First-principles data

PET-OMat-S (machine-learned potential) run on TiAl3-type Pd3In (I4/mmm), +2.25% uniaxial strain along [110], other dimensions held (remark: without LO-TO splitting) finished: top optical phonon = 180 cm-1
r²SCAN+rVV10 run on Sn3S4Te2 (P-3m1) (remark: without LO-TO splitting) finished: top optical phonon = 322 cm-1